nickel monoaluminide (NiAl) [Pm-3m], one P atom captured by the Al monovacancy, P coordination: 8 Ni + 6 Al, incl. E_f of the Al vacancy, μ_P from P2(g), μ_Al from elemental Al / RPBE on rescaled r2SCAN geometries (remark: not checked against measurements) / solution energy without ZPE correction: 0.44 eV / dissolution energy with r2SCAN zero-point correction: 0.46 eV
manganese-doped HfO2, monoclinic P21/c polymorph, 9.38% cation-site substitution, 4.69% of O sites vacant as compensation, zero stress, one Hf29Mn3O61 special quasirandom structure (SQS) / r2SCAN+rVV10 / εr^S (static, mean): 16.6 / smallest principal static relative permittivity, strain-clamped: 14.7 / ε2^S (static, ε1^S ≤ ε2^S ≤ ε3^S, principal values): 17.3 / maximum principal value of the clamped static dielectric tensor (constant strain): 17.9
an extra In atom in organosilicate glass (SiCOH) with two methyl groups to three Si, charge +1, mean over cells / r2SCAN+rVV10 on r2SCAN geometries (remark: not checked against measurements; the glass is a bond-switching model) / effective migration barrier over 10 Å, measured from the lowest site: 0.84 eV
hydrogen interstitial defect in amorphous In-Ga-Zn oxide of metal composition In:Ga:Zn = 1:2:1, 171-atom supercell, sample 3 / HSE06 (relaxed in HSE06) + transition-state theory with r2SCAN prefactors (remark: a learned potential made the glass; the activation energy is too high, to judge by measurements) / Ea from an Arrhenius fit of the defect diffusivity over 100–400 °C, charge state +1: 1.27 eV / log10 of the pre-exponential factor of the diffusion coefficient in cm²/s, q = +1, from 100 to 400 °C: -1.0
SiH2SiH2 adsorbed on Si-terminated MnP-type RhSi(011) (axes b < a < c) / RPBE//rev-vdW-DF2 (remark: the same calculation in rev-vdW-DF2 missed its lab check; some starts fell apart, so it may be short-lived) / formation energy ΔEf with respect to gaseous SiH4 and H2: -0.72 eV
B-tantala, Ag at an interstitial site, μi = μi(pure element) for every species / r2SCAN with HSE06 band edges (remark: a lower state may be missing; not checked against measurements) / midgap formation energy: 1.60 eV / favored charge state for the Fermi level at the gap center: 1 e
polar orthorhombic (Pca21) HfO2 with Cr on 18.8% of the cation sites and compensating vacancies on 4.69% of the O sites, stress-free, one quasi-random Hf26Cr6O61 cell, single domain, axis 1 the long one and 3 along the polarization as counted from fluorite / LDA (remark: not checked against measurements) / C11: 307 GPa / C22: 343 GPa / C33: 340 GPa / C23: 103 GPa / C13: 96 GPa / C12: 118 GPa
Cu_4 on α-cristobalite SiO2(101) with 4.9 Cl/nm², lowest-energy structure lying parallel to the surface / r2SCAN+rVV10 (remark: the flat form isn't level) / minimum intra-cluster Cu-Cu bond length: 2.24 Å / shortest bond length to surface Cl: 2.30 Å / Σq_Bader over the cluster atoms: 0.03 e / Hirshfeld net spin population N↑ − N↓ of the cluster: 0.0 μ_B / E_adh, frozen free-cluster reference (positive = bound): 1.41 eV
β-Si3N4 [P63/m], interstitial K / r2SCAN with HSE06 band edges (remark: the carriers may be the host's own; a lower state may be missing; a further charge may be stable) / single stable charge state of the dopant: 1 e
the reaction CH4* → CH3* + H* on Ru(10-11) / RPBE//rev-vdW-DF2 / saddle-point energy with respect to the gaseous reactant: 0.89 eV
wz-CoO(0001) with 5.7 bridging OH nm⁻², as a model of the native oxide on cobalt, reaction O-H* + HfCl4 → O-HfCl3* + HCl at a full inhibitor layer of aniline (bound by aniline + OH* → C6H6N* + H2O; 3.6 per nm²), A = 1.40 nm² per cell / optB88-vdW//r2SCAN+rVV10 (remark: not checked against measurements; this method nearly closes the oxide's gap) / reaction energy from the separated reactants to the separated products: -1.55 eV
β-Ga2O3:Ta (C2/m, [Ta] = 6.3×10²⁰ cm⁻³, on 1.67% of Ga sites), neutral dopants periodically arranged on sites with 6-fold oxygen coordination, undoped lattice constants from r2SCAN, SOC omitted / TASK on r2SCAN geometries (remark: not checked against measurements) / tantalum character of the conduction band edge: 2.2 % / exchange splitting of the conduction band minimum (minority minus majority spin): -0.006 eV
Al(N(CH3)2)F* and F* formation from Al(N(CH3)2)F2* on the IrAl(110) surface terminated by aluminum and iridium / r2SCAN+rVV10//rev-vdW-DF2 (remark: this method puts whole depositions too far uphill) / ΔEr (each adsorbed species calculated separately): 0.87 eV
copper (Cu) [Fm-3m], exchange of a solute Ag atom with a neighboring Cu vacancy, 2.53 Å hop along (0, 0.5, 0.5) in fractional coordinates / r2SCAN + a wind-force scattering model (remark: this method missed its lab check) / electromigration wind-force coefficient K, Z*_wind × ρ, with j parallel to the jump vector (negative = force in the direction of electron flow): -44 uOhm cm
interstitial H near the a-Al2O3/a-InGa3Zn2O8 interface, distance to interface 2 = 1.3 Å, in a-InGa3Zn2O8, CN(O) = 1 at q = +1, CN(Ga) = 1 and CN(In) = 1 at q = -1 / HSE06 (remark: one site in one model; one charge is only metastable; this method missed its lab check) / trap energy ET − EV for the +1/0 transition, with respect to the a-InGa3Zn2O8 valence band: 5.63 eV / depth of the (+1/0) defect level below the conduction band edge of amorphous InGa3Zn2O8: -2.77 eV / trap energy ET − EV for the +1/0 transition, with respect to the a-Al2O3 valence band: 5.25 eV / depth of the (+1/0) defect level below the conduction band edge of amorphous Al2O3: 0.19 eV
polar orthorhombic (Pca21) Hf0.5Zr0.5O2 with Al on 6.25% of the cation sites and compensating vacancies on 1.56% of the O sites, (111) film at 0% biaxial strain, one quasi-random Hf15Zr15Al2O63 cell, uniform polarization reversal with the polar and spacer layers swapping roles / r2SCAN (remark: not checked against measurements) / energy offset of the reversed-polarization state from the starting state, without dopant migration: 20.6 meV per formula unit / switched charge density along c divided by two (Ps): 38.9 μC/cm2